RPBE//rev-vdW-DF2 gives the reaction SiH2Cl2* → SiH2Cl* + Cl* on Si-terminated CoSi2(111) precovered with 4.0 (Cp) per nm² (supercell area of 1.49 nm²) (remark: the layer has a lower arrangement that the search missed; the barrier may be too low, as DFT didn't follow the whole path) an energy of the transition state relative to the gas-phase reactant of 2.49 eV.
PBEsol on r2SCAN geometries gives interstitial Al in orthorhombic RhSi in Pnma (remark: not checked against measurements; it pushes an atom of Si off its site) a solution energy (against bulk Al) of 2.12 eV.
HSE predicts that antisite B on the N sublattice neighboring antisite N on the B sublattice in h-BN in P6_3/mmc (at the measured lattice, charge -1, spin 1/2, about C1 symmetry, nucleus: B with 3 N at 1.38 to 1.45 Å, 2.49 Å from the atom with the most spin) (remark: this charge is never the stable one; in a test radical the isotropic part was over 25% off the all-electron value) has an isotropic ¹¹B hyperfine coupling a of 2.23 MHz and an axial ¹¹B hyperfine coupling b (A∥ = a + 2b) of 2.43 MHz.
r2SCAN+rVV10 with HSE06 band edges + a hydrogenic model with r2SCAN's band mass predicts that Cu substituting for Pb in rock-salt PbSe in Fm-3m (optimal growth conditions for doping, Cu at -0.16 eV and Pb at -1.11 eV on a chemical-potential scale where the pure elements are 0) (remark: not checked against measurements) has a formation energy with Fermi level at valence band top (charge 0) of 0.86 eV.
r2SCAN+rVV10 predicts that the band of the Si-O stretch of O bonded to Al and Si (mixed with the Al-O stretch of O bonded to Al and Si; one mode per cell) at the reacting site after the step Al-O-H* + HfCl4 → Al-O-HfCl3* + HCl (earlier: AlMe3 monomer binds at O-H and loses Me as CH4, then H2O replaces the grafted group's Me with OH, releasing CH4 (twice)) on hydroxylated (101) face of α-cristobalite SiO2 with 4.9 OH nm⁻² present as single silanols (1.6 nm² surface cell) (remark: the product may have lower forms) has a mean length of the stretching bonds of 1.588 Å, a Cartesian force constant between the bond's two atoms (along the bond) of 32.2 eV/Å² and a share of the named motion in the band of 71 %.
RPBE on r2SCAN geometries predicts that the recoil ejection of Si from the surface of β-Si3N4(10-10) (bare, then 2 N exchanged for 3 O, 6.0/nm²) (Si sitting 2.42 Å below the top atom, 4-fold coordinated to substrate O, kicked straight out along the normal, lateral cell area 1.32 nm², 0 K) (remark: not checked against measurements) has a frozen-atom removal energy (to take neutral Si far away with every atom frozen) of 18.86 eV.
LAK with a full core hole on r2SCAN geometries gives an O atom (of a hydroxyl; neighbours In at 2.15 Å (which has 5 O), In at 2.19 Å (6 O); H at 0.972 Å; 0.97 Å from the defect) at interstitial H (charge +1; as a hydroxyl; nearest metals Zn at 2.6 Å, In at 2.6 Å, In at 2.7 Å, Ga at 3.4 Å and Ga at 3.4 Å) in a-InGaZnO4 cooled at a rate of 270 × 10¹² K/s (remark: such values missed their lab check; a learned potential made the glass) a shift of the onset of the O K-edge absorption (relative to the same atom without the defect) of 2.42 eV and a shift of the centroid of the O K-edge absorption (relative to the same atom without the defect) of 0.92 eV.
r2SCAN+rVV10 predicts that Te at the Se site of a free-standing 2H-phase Janus MoSSe monolayer has a most stable charge with Fermi level in mid gap of 0.00 e.
r2SCAN+rVV10 gives a top Ni atom (originally bonded to 5 F) carrying 1 HCOO (the surface has 1 F fewer) on NiF2(110) (1.20 nm² supercell) a Bader charge of the Ni atom of 1.46 e, a total Bader charge of the ligands of -0.67 e, an outward displacement of the Ni atom of 0.07 Å, a length of the Ni atom's shortest bond to the surface of 2.01 Å and a number of the Ni atom's remaining bonds to the surface of 5.
PBEsol ΔSCF on r2SCAN+rVV10 geometries gives a surface Ir atom (bonded to 9 Ir, and to Ru of the adsorbate; 1.2 Å below the adsorbate-free surface's top heavy atom; one of 2 alike) beside the adsorbed product of the step Ru(EtCp)2 → Ru(EtCp)* + EtCp* on Ir(111) with a quarter monolayer of O adsorbed at fcc hollows in a (2×2) pattern (adsorbate coverage of 0.98 per nm²) (remark: its lab check passed, but had no case like this; the product may have lower forms) a core-level Ir 4f7/2 binding energy (from the Fermi level, calibrated to one measured line) of 60.34 eV and a core-level Ir 4f7/2 binding-energy shift (relative to the substrate's own line) of -0.47 eV.
DD-PBE0 on HSE06 geometries predicts that Au on Si's site in 3C-SiC in F-43m (3C polytype, charge -1, spin 1, about C3v symmetry, nucleus: Si with 4 C at 1.85 to 1.90 Å, 3.09 Å from the atom with the most spin, mean of 6 alike) (remark: the ground state is unsure; the isotropic part lacks core polarization) has an isotropic ²⁹Si hyperfine coupling a of 4.97 MHz and an axial ²⁹Si hyperfine coupling b (A∥ = a + 2b) of -0.31 MHz.
LDA gives rock salt AlN with Ga on 8.33% of the cation sites and Gd on 8.33% of the cation sites (stress-free, one quasi-random Al40Ga4Gd4N48 cell) (remark: not checked against measurements) a lattice constant a of 4.134 Å.
r²SCAN gives bulk Ge (Fd-3m) containing Mg_Ge defects at a site fraction of 0.781% (3.4×10²⁰ cm⁻³) (neutral dopants on a regular lattice, r2SCAN cell of the dopant-free crystal, SOC off, L valley used for the CBM) (remark: the same calculation in HSE06 missed its lab check; the band edge that is followed isn't the host's outermost in this method) a calculated change in the band gap on doping (between the host-like band edges) of -0.100 eV.
DD-PBE0 on HSE06 geometries gives Al on Hf's site next to interstitial H in HfZrO4 in Pc (polar orthorhombic phase, Hf and Zr in alternate (001) planes, charge -1, spin 1/2, about C1 symmetry, nucleus: Zr with 7 O at 2.07 to 2.25 Å, 3.54 Å from the atom with the most spin) (remark: hardly checked against measurements for such a metal; this charge is never the stable one; much of the isotropic part may be the PAW potential's error; the isotropic part is numerically unsure by about 3 MHz; the orbital term is left out, and may be large; the isotropic part lacks core polarization) an isotropic ⁹¹Zr hyperfine coupling a of -15.4 MHz.
GGA-PBEsol gives La,Mo-codoped polar orthorhombic HfO2 (Pca2₁) with 12.5% La and 6.25% Mo on the cation sites (cell and ions relaxed to zero stress, single Hf26La4Mo2O64 SQS cell, single-domain state, 1 along the long axis, 3 along P measured from the fluorite phase) (remark: not checked against measurements; uncertain, as one strain is very soft) a piezoelectric constant d33 of -3.1 pm/V, a piezoelectric constant d31 of -7.0 pm/V, a piezoelectric constant d32 of -0.2 pm/V, a piezoelectric constant d15 of -3.8 pm/V and a piezoelectric constant d24 of 9.1 pm/V.
rev-vdW-DF2 predicts that Rh(C2H4)2(acac) adsorbed on Rh(211) precovered with 7.3 CO per nm² (1.78 nm² cell, acac: acetylacetonate) (remark: this method missed its lab check on clean surfaces) has an adsorption energy (negative if bound) of -1.60 eV.
r2SCAN+rVV10 on r2SCAN geometries predicts that one impact of a neutral 50 eV Ar atom on F-modified Si(100) (13.5 F nm⁻² added to the bare p(2×2) buckled-dimer reconstruction) (0° incidence, aim 0.1 Å from the highest Si atom, line of flight 1.30 Å from F at +0.8 Å and 1.50 Å from F at +0.6 Å relative to the top, T_slab = 0 K, at the peak of the force on the projectile) (remark: not checked against measurements; one trajectory, not a mean) has a potential energy (relative to the slab at rest and the projectile far away) of 25.38 eV.
HSE predicts that Mg substituting for Hf neighboring Zr substituting for Hf in m-HfO2 (charge -1, spin 1/2, about C1 symmetry, nucleus: Hf with 7 O at 2.03 to 2.21 Å, 2.16 Å from the atom with the most spin) (remark: this charge is never the stable one; the isotropic part lacks core polarization) has an isotropic ¹⁷⁷Hf hyperfine coupling a of -19.5 MHz and an axial ¹⁷⁷Hf hyperfine coupling b (A∥ = a + 2b) of -0.87 MHz.
HSE06 at r2SCAN's lattice gives Si substituting for In neighboring interstitial H in cubic InP in F-43m (0 charge state, C_3v configuration) a bond length H-Si (at the defect, 64-site cell, one k-point) of 1.526 Å.
HISS predicts that N on O's site near the interface of amorphous HfO2 on amorphous InGaZn4O7 (0.8 Å into the amorphous InGaZn4O7 from interface 2, at a site bonded to 1 Hf + 1 In + 2 Zn, Fermi level at the VBM of amorphous InGaZn4O7, against N2 molecules and O2 molecules) (remark: one site in one model; not checked against measurements) has a formation energy (charge 0) of 4.91 eV and a formation energy (charge -1) of 6.99 eV.
HSE06 ΔSCF on r2SCAN+rVV10 geometries gives a surface In atom (bonded to 5 O, and to F of the adsorbate; 0.8 Å below the adsorbate-free surface's top heavy atom; one of 2 alike) beside reacted HF (split into F (on In) and H (on O)) on bare (111) surface of cubic bixbyite In2O3 (adsorbate coverage of 0.56 per nm²) (remark: its lab check passed, but had no case like this; its calibration, in a metal, may not carry over; other products may be lower) a core-level In 3d5/2 binding energy (from the vacuum level of the adsorbate-free surface, calibrated to one measured line) of 449.61 eV.
r2SCAN+rVV10//rev-vdW-DF2 predicts that the reaction Al(CH3)(Cp)* → Al(Cp)* + CH3* on Al/Cu-terminated η2-CuAl(001) (axes b < c < a) (remark: this method puts whole depositions too far uphill) has a reaction energy (each species adsorbed separately) of 0.05 eV.
PBEsol on HSE06 geometries predicts that Os on Al's site in wurtzite AlN in P63mc (charge -2, spin 3/2, about C3v symmetry, nucleus: N with 3 Al at 1.82 Å and 1 Os at 2.10 Å, 2.1 Å from the atom with the most spin) has an isotropic ¹⁴N hyperfine coupling a of 0.03 MHz, an axial ¹⁴N hyperfine coupling b (A∥ = a + 2b) of -0.56 MHz, a quadrupole coupling eQVzz/h of ¹⁴N of 1.70 MHz and a net spin on the atom (in its Voronoi cell) of 0.127 electrons.
ωB97M-V/SMD//B3LYP-D4 with no outer waters gives [Cu(C4H4O5)(H2O)3]⁻ dissolved in water (roughly seesaw, singlet, ligand bound by 1 carboxyl O, protonated at alcohol O; ligand, in any protonation state: L-malate) a Wiberg bond order from Cu to the ligand's carboxyl O of 0.20, a lowest Wiberg bond order from Cu to water of 0.05 and a highest Wiberg bond order from Cu to water of 0.15.